DFT results

Fr2AgBiBr3Cl3 (Fmm2) was studied in PBE0-1/3, where its computed band-gap energy equals 3.67 eV.